| Formula | Symmetry | Theory | Result |
|---|---|---|---|
| Cs3K2RbS6 | Imm2 | r2SCAN meta-GGA | ρ 2.652 g/cm³; mean NN distance 2.728 Å; cell length a 7.245 Å; cell parameter along the b axis 14.98 Å; c-axis length 8.708 Å; average distance from Rb to its 6 nearest neighbors 3.442 Å |
| K2V2H3FCl4 | Fmmm | DFT (PBEsol) | ρ 2.612 g/cm³; mean NN distance 2.203 Å; cell length a 7.264 Å; cell parameter along the b axis 7.475 Å; c-axis length 16.10 Å; average distance from F to its 2 nearest neighbors 1.898 Å |
| Pt4Ag2SeS5 | Cm | r2SCAN meta-GGA | ρ 8.954 g/cm³; mean NN distance 2.427 Å; cell length a 12.44 Å; cell parameter along the b axis 7.109 Å; c-axis length 5.181 Å; β angle of the conventional unit cell 90.12 degrees |
| Hf3SiO8 | Immm | r2SCAN meta-GGA | ρ 8.551 g/cm³; mean NN distance 1.908 Å; cell length a 6.175 Å; cell parameter along the b axis 6.563 Å; c-axis length 6.627 Å; average distance from Hf to its 6 nearest neighbors 2.070 Å |
| Ni7RuSi12 | C222 | r2SCAN meta-GGA | ρ 5.534 g/cm³; mean NN distance 2.293 Å; cell length a 7.762 Å; cell parameter along the b axis 7.844 Å; c-axis length 8.368 Å; average distance from Ru to its 6 nearest neighbors 2.413 Å |
| Hg2Zn3Cd5S4Se6 | Cm | r2SCAN meta-GGA | ρ 5.697 g/cm³; mean NN distance 2.498 Å; cell length a 34.14 Å; cell parameter along the b axis 4.156 Å; c-axis length 7.251 Å; β angle of the conventional unit cell 93.61 degrees |
| Rb3K3Cd6As4P2 | C2/m | HSE06 hybrid DFT | ρ 4.223 g/cm³; mean NN distance 2.940 Å; cell length a 7.805 Å; cell parameter along the b axis 13.52 Å; c-axis length 10.51 Å; β angle of the conventional unit cell 90.00 degrees |
| CuGa3AsPTe2 | I2_12_12_1 | HSE06 hybrid DFT | ρ 5.388 g/cm³; mean NN distance 2.470 Å; cell length a 5.759 Å; cell parameter along the b axis 5.761 Å; c-axis length 23.55 Å; average distance from As to its 4 nearest neighbors 2.481 Å |